crystal & symmetry & system & method & remark & density of states N(E) averaged over approximately E$_F$ ± 0.2 eV [states/eV per atom] & spin polarization near the Fermi level [%] \\
\hline
Hf3VSe6Te2 & Pm & sheet, 2 layers & r2SCAN+D3(BJ) & doubtful: the run may have ended in a false, metastable or unconverged electronic or spin state & 0.290 & 61.72 \\